First-principles data

1. Cd₅HgSSe₅ [#146]: r2SCAN lowest q = 0 optical phonon frequency ν_opt (minus sign if imaginary) 29.22 cm⁻¹
2. BeCdGe2As4 [I-4], -2% uniaxial strain along [001]: HSE06 lowest q = 0 optical phonon frequency ν_opt (minus sign if imaginary) 71.90 cm⁻¹
3. epsilon-dititanium nitride [#136], -3% (110) biaxial strain, out-of-plane dimension fixed: GFN1-xTB (tight binding) lowest q = 0 optical phonon frequency ν_opt (minus sign if imaginary) -153.1 cm⁻¹
4. monoclinic barium bismuth oxide [#12], -2% biaxial strain parallel to (001): r2SCAN lowest q = 0 optical phonon frequency ν_opt (minus sign if imaginary) 70.75 cm⁻¹
5. Ca₂Ta₂O₇ (calcium pyrotantalate) [#12]: r2SCAN lowest q = 0 optical phonon frequency ν_opt (minus sign if imaginary) 69.53 cm⁻¹, lattice thermal conductivity (κ_xx + κ_yy + κ_zz)/3 at room temperature 4.761 W/m·K, average κ_L at room temperature (isotopically pure) 4.768 W/m·K
6. CoNiGe₄ [#166], pressure: 2.5 GPa: PBEsol lowest q = 0 optical phonon frequency ν_opt (minus sign if imaginary) 77.72 cm⁻¹
7. YRhInAl₄ [#123]: SevenNet-l3i5 (machine-learned potential) lowest q = 0 optical phonon frequency ν_opt (minus sign if imaginary) 72.44 cm⁻¹
8. Ba₂MgCu [#160]: HISS lowest q = 0 optical phonon frequency ν_opt (minus sign if imaginary) 40.73 cm⁻¹
9. NbB₄ [#194]: SevenNet-l3i5 (machine-learned potential) lowest q = 0 optical phonon frequency ν_opt (minus sign if imaginary) 93.07 cm⁻¹
10. Ag2AlAsS4 [P1]: PET-MAD-S 1.6 (machine-learned potential) lowest q = 0 optical phonon frequency ν_opt (minus sign if imaginary) 36.15 cm⁻¹
11. TaNbRu₄Ir₂ [#139], lattice fixed to that of TaNbRu₄Ni₂: PBEsol lowest q = 0 optical phonon frequency ν_opt (minus sign if imaginary) 108.9 cm⁻¹
12. Co2NbSi2 [I4/mmm], on the lattice of Co2HfSi2: PBEsol lowest q = 0 optical phonon frequency ν_opt (minus sign if imaginary) 121.8 cm⁻¹
13. ScAuTe₂ [#166]: PBEsol lowest q = 0 optical phonon frequency ν_opt (minus sign if imaginary) 43.21 cm⁻¹
14. NaSnAs [P3m1]: PET-OMat-S+D3(BJ) (machine-learned potential) lowest q = 0 optical phonon frequency ν_opt (minus sign if imaginary) 123.2 cm⁻¹
15. CdHfAs₂ [#166]: SevenNet-l3i5 (machine-learned potential) lowest q = 0 optical phonon frequency ν_opt (minus sign if imaginary) 43.39 cm⁻¹
16. Pb₆ZnTe₇ [#139]: PBEsol lowest q = 0 optical phonon frequency ν_opt (minus sign if imaginary) -103.3 cm⁻¹
17. Zr₃Mg [#47]: r2SCAN lowest q = 0 optical phonon frequency ν_opt (minus sign if imaginary) 102.2 cm⁻¹
18. Ga₃AlSb₃As [#6]: r2SCAN lowest q = 0 optical phonon frequency ν_opt (minus sign if imaginary) 47.50 cm⁻¹
19. LaSc₂NC₂ [#164]: r2SCAN lowest q = 0 optical phonon frequency ν_opt (minus sign if imaginary) 118.3 cm⁻¹
20. Cu₂CdGeSeTe₃ [#8], +0.75% biaxial strain parallel to (001): r2SCAN lowest q = 0 optical phonon frequency ν_opt (minus sign if imaginary) 44.91 cm⁻¹
21. TiTa₄ [#166], -1.2% biaxial strain parallel to (0001): HSE06 lowest q = 0 optical phonon frequency ν_opt (minus sign if imaginary) 79.33 cm⁻¹
22. Mo3W3Pt2 [R32], on the lattice of Ta3Mo3Pt2: SevenNet-l3i5 (machine-learned potential) lowest q = 0 optical phonon frequency ν_opt (minus sign if imaginary) 50.41 cm⁻¹
23. CaPdCuGa₂ [#119]: PET-OMat-S (machine-learned potential) lowest q = 0 optical phonon frequency ν_opt (minus sign if imaginary) 36.30 cm⁻¹
24. Sn4SSeTe2 [R-3m], at 6 GPa: r2SCAN lowest q = 0 optical phonon frequency ν_opt (minus sign if imaginary) 46.93 cm⁻¹